Computed values

Mg6S2SeTe3 [P3m1, no. 156] by SevenNet-l3i5 (machine-learned potential) -> formation enthalpy -1.1 eV per atom